compound  case  theory  remark  ¹⁷O quadrupole coupling constant (C_Q) [MHz]
reduced-density amorphous InGaZnO4 (ρ = 5.24 g cm⁻³)  O atom (bonded to 1 Ga and 2 Zn; 3.05 Å from the defect) at interstitial H (charge -1; as a hydroxyl; nearest metals Zn at 2.5 Å, Ga at 2.7 Å, In at 2.9 Å, Ga at 3.3 Å and Ga at 3.6 Å)  HSE06 on r²SCAN geometries  such values missed their lab check; a learned potential made the glass; metals trap two of the electrons, and in HSE06 such forms are almost never as stable as charge +1; includes a lasting rearrangement of the glass; the sign means little, as η is near 1  4.12